InAs(110) with a Cd overlayer was studied in DFT-r2SCAN, where its interfacial energy equals 0.45 J/m^2.

CdS(000-1) with a VNi₂ overlayer was studied in DFT-r2SCAN, where its interfacial energy equals 0.59 J/m^2.